compound	symmetry	experimental value	method	remark	result
plumbous fluoride	P6_3/mmc	-	r²SCANh	-	net magnetic moment 0.00 μB/atom
HgMn2Po4	Fd-3m	-	r²SCAN	-	net magnetic moment 1.14 μB/atom
Sr3N2	P-3m1	Sr3N2 (phase not stated): formation enthalpy -394 kJ/mol, or -0.817 eV/atom (298 K)	r²SCAN	-	formation energy -0.59 eV/atom
Cr3Li3Ni2O8	F222	-	r²SCAN+U	-	density 5.00 g/cm³; energy above competing phases 17 meV/atom
Cs4FI3	I-4m2	-	r²SCAN+rVV10	-	formation energy -2.05 eV/atom
F3H5MgO11S3	P1	-	DD-r²SCANH	-	calculated band gap 11.06 eV
F8La2Sr	P4/mmm	-	r²SCANh	-	formation energy -4.39 eV/atom
Br2Li4O	I4/mmm	-	PBE	-	formation energy -1.67 eV/atom
lutetium(III) fluoride	R-3	-	r²SCAN+D4	-	net magnetic moment 0.00 μB/atom
Ba2KO10Ta3	I4mm	-	r²SCAN	-	formation energy -3.15 eV/atom
CsFeO4V	I-4	-	r²SCAN	-	formation energy -2.21 eV/atom
InNa5S4	C2	-	r²SCAN	-	calculated band gap 2.54 eV
dilithium metasilicate	C2/m	Li2SiO3 (Cmc21): density 2.52 g/cm³	r²SCAN0	-	calculated least direct gap 10.89 eV; density 3.40 g/cm³; energy above competing phases 65 meV/atom
LiNaSe	P4/nmm	-	r²SCAN	-	calculated band gap 3.19 eV
BiLuO3	Pnma	-	r²SCAN+rVV10	-	density 10.07 g/cm³; energy above competing phases 26 meV/atom; cohesive energy 5.74 eV/atom
double perovskite Ba2NbO6Tm	-	-	HSE06	4f levels left out	calculated band gap 4.50 eV